Calculated properties

Task: estimate the DFT-PBEsol result for the (100) surface of Pb2CdS3 in Immm (4.0 Å film).
Answer: ionization potential 4.9 eV

Task: estimate the TASK result for LaYO2Te(100) in I4mm, #107 (t_film = 8.0 Å).
Answer: ionization potential 2.5 eV

Task: estimate the hybrid DFT (HSE06) result for the (010) surface of Ga2Al3As4Sb in Imm2 (8.2 Å film).
Answer: ionization potential 5.3 eV

Task: estimate the r2SCAN+SOC result for SrAuAs(11-20) in P-6m2, #187 (t_film = 8.9 Å).
Answer: ionization potential 3.8 eV

Q: What does BEEF-vdW give for a sheet of ordered SnSe1.5Te0.5 in Pmn21, #31 (2-layer) (remark: doubtful)?
A: The ionization potential is 5.5 eV.

Task: estimate the r2SCAN+D3(BJ) result for a sheet of CdSbI in P21/m, #11 (2-layer).
Answer: ionization potential 5.2 eV

Task: estimate the HSE06@PBE result for In2AlSb3(010) in Imm2, #44 (t_film = 20.3 Å).
Answer: ionization potential 4.8 eV

Q: What does hybrid DFT (HSE06) give for the (10-10) surface of Ag3Te in P63/mmc (10.7 Å film)?
A: The ionization potential is 4.7 eV.

Task: estimate the hybrid DFT (HSE06) result for the (100) surface of MgZnO2 in Pmmn (6.0 Å film).
Answer: ionization potential 5.9 eV

Task: estimate the r2SCAN+rVV10 result for Cu2GeSSe2(100) in Cmc21, #36 (t_film = 11.5 Å).
Answer: ionization potential 4.9 eV

Task: estimate the DFT (r2SCAN) result for a (001) film of sodium antimony disulfide (thickness of about 11 Å, with substitution of the outermost Na by Li).
Answer: ionization potential 5.1 eV

Q: What does DFT-PBEsol give for a (010) film of BeZnS2 (roughly 7 Å in thickness, corresponding to a {110} face of the cubic parent)?
A: The ionization potential is 6.3 eV.